Simulation summary

At the rev-vdW-DF2 level, CH2OH adsorbed on a (111) rhodium surface already carrying 1.9 ethylcyclopentadienyl ligands per square nanometer (slab area 1.57 × 10⁻¹⁴ cm² per cell) shows a d(C_ads–Rh_surf), shortest of 2.06 Å, a d(O_ads–Rh_surf), shortest of 2.33 Å, an intramolecular C–H bond length of the adsorbed species of 1.10 Å, an intramolecular C–O bond length of the adsorbed species of 1.46 Å and an intramolecular O–H bond length of the adsorbed species of 0.99 Å.